First-principles data

Fm-3m YP(100) on I-42d AgInTe2(001) | r2SCAN+rVV10 | shortest nearest-neighbour distance across the interface 2.50 Å | potential step due to the interface dipole -1.43 eV
P42/mnm TaO2(110) on R-3m KPrS2(0001) | r2SCAN+rVV10 | shortest nearest-neighbour distance across the interface 2.59 Å | potential step due to the interface dipole 1.39 eV
tetragonal BaTiO3(100) with a fcc Cu(100) overlayer | r2SCAN+rVV10 | shortest nearest-neighbour distance across the interface 2.03 Å | potential step due to the interface dipole 0.32 eV
I41md NbAs(103) on Fm-3m CaF2(111) | r2SCAN+rVV10 | shortest nearest-neighbour distance across the interface 2.10 Å | potential step due to the interface dipole 1.27 eV
tetragonal ScPO4(110) with a rhombohedral PdCoO2(0001) overlayer | r2SCAN+rVV10 | shortest nearest-neighbour distance across the interface 2.04 Å | potential step due to the interface dipole -0.82 eV
tetragonal Ba4As2O(001) with a bcc Nb(100) overlayer | r2SCAN+rVV10 | shortest nearest-neighbour distance across the interface 2.66 Å | potential step due to the interface dipole 1.55 eV
I4/mmm In(110) on Cmc21 Mg2PN3(100) | r2SCAN+rVV10 | shortest nearest-neighbour distance across the interface 2.28 Å | potential step due to the interface dipole 1.74 eV
tetragonal Sm2O2Te(103) with a cubic Fe(110) overlayer | r2SCAN+rVV10 | shortest nearest-neighbour distance across the interface 2.20 Å | potential step due to the interface dipole 2.10 eV
rhombohedral Bi2Se3(0001) with a cubic ZrMo2(111) overlayer | r2SCAN+rVV10 | shortest nearest-neighbour distance across the interface 2.48 Å | potential step due to the interface dipole -0.32 eV
P6/mmm MgB2(10-10) on Immm K2PtS2(011) | r2SCAN+rVV10 | shortest nearest-neighbour distance across the interface 1.95 Å | potential step due to the interface dipole 2.85 eV
TiO2(100) (P42/mnm) with an AlB2-type YSi2(10-10) overlayer | r2SCAN+rVV10 | shortest nearest-neighbour distance across the interface 1.68 Å | potential step due to the interface dipole -0.89 eV
cubic BAs(110) with a hexagonal NdGa2(10-11) overlayer | r2SCAN+rVV10 | shortest nearest-neighbour distance across the interface 2.18 Å | potential step due to the interface dipole -1.20 eV
ferroelectric orthorhombic ZrO2(100) with a tetragonal HfSiS(001) overlayer | r2SCAN+rVV10 | shortest nearest-neighbour distance across the interface 2.17 Å | potential step due to the interface dipole 0.63 eV
perovskite PrScO3(101) with an oP10-CrB4(101) overlayer | r2SCAN+rVV10 | shortest nearest-neighbour distance across the interface 1.46 Å | potential step due to the interface dipole 2.81 eV
orthorhombic CaB2O4(001) with an orthorhombic VB(001) overlayer | r2SCAN+rVV10 | shortest nearest-neighbour distance across the interface 1.97 Å | potential step due to the interface dipole 0.75 eV
cubic Ca3BiN(100) with a tetragonal CuAl2(101) overlayer | r2SCAN+rVV10 | shortest nearest-neighbour distance across the interface 1.82 Å | potential step due to the interface dipole 2.48 eV
orthorhombic Mg2SiO4(010) with an orthorhombic TiSi(210) overlayer | r2SCAN+rVV10 | shortest nearest-neighbour distance across the interface 1.93 Å | potential step due to the interface dipole 1.12 eV
monoclinic ZnAs2(100) with a tetragonal NbPd3(001) overlayer | r2SCAN+rVV10 | shortest nearest-neighbour distance across the interface 2.45 Å | potential step due to the interface dipole 0.80 eV
cubic SiC2N4(100) with a tetragonal Hf2Si(001) overlayer | r2SCAN+rVV10 | shortest nearest-neighbour distance across the interface 2.10 Å | potential step due to the interface dipole -1.50 eV
rhombohedral UO2F2(0001) with a cubic Ge(111) overlayer | r2SCAN+rVV10 | shortest nearest-neighbour distance across the interface 1.84 Å
monoclinic Pb2O3(10-1) with a hexagonal AuSn(10-10) overlayer | r2SCAN+rVV10 | shortest nearest-neighbour distance across the interface 2.03 Å | potential step due to the interface dipole -0.39 eV
orthorhombic Ag2SeO4(011) with a cubic MgAg(110) overlayer | r2SCAN+rVV10 | shortest nearest-neighbour distance across the interface 2.00 Å | potential step due to the interface dipole -0.90 eV
Pm-3m SrTl(100) on P21/c As2Se3(010) | r2SCAN+rVV10 | shortest nearest-neighbour distance across the interface 2.80 Å | potential step due to the interface dipole -1.70 eV
orthorhombic GdAlO3(110) with a fcc Au(111) overlayer | r2SCAN+rVV10 | shortest nearest-neighbour distance across the interface 2.36 Å | potential step due to the interface dipole 1.13 eV